Calculated properties

crystal & symmetry & method & incompressibility [GPa] \\
\hline
CdZn$_{4}$Te$_{4}$Se & Imm2 & r²SCAN+rVV10 & 53 \\
TaV$_{4}$Fe$_{5}$ & P4/mmm & DFT (r2SCAN) & 127 \\
MgPdZn$_{2}$ & Pmmn & DFT (r2SCAN) & 101 \\
V$_{2}$MoPd & P4/nmm & DFT (r2SCAN) & 211 \\
AlGe & Imm2 & DFT (r2SCAN) & 67 \\
C$_{8}$H$_{16}$Br$_{4}$S$_{4}$Sn & Cmcm & r²SCAN+rVV10 & 15 \\
CaLaNi$_{8}$C$_{2}$ & P6/mmm & DFT (r2SCAN) & 157 \\
dehydroxylated pyrophyllite (Al$_{2}$Si$_{4}$O$_{11}$) & - & r²SCAN+rVV10 & 57 \\
Sm2Pd2In & P4/mbm & DFT (r2SCAN) & 88 \\
Hf$_{2}$Co$_{2}$Ir$_{2}$InAl & P-4m2 & DFT (r2SCAN) & 190 \\
CaSF & Cmce & DFT (r2SCAN) & 70 \\
Zr$_{4}$C$_{2}$BiAs & P-6m2 & DFT (r2SCAN) & 142 \\